We ran optB88-vdW//rev-vdW-DF2 on RuCl4 on Zn-precovered Ru(0001) (15.7 Zn/nm²) (1.02 nm² cell) (remark: the same calculation in rev-vdW-DF2 missed its lab check on clean surfaces) and found that its adsorption energy E_ads (negative = bound) is -3.83 eV.